Computed values

B₃CTa₈ [P422, no. 89]; DFT (PBEsol) (remark: doubtful: the cell and its end members may not have kept one structure); energy of mixing from Ta2B and Ta2C in the I4/mcm structure -4.263 meV/atom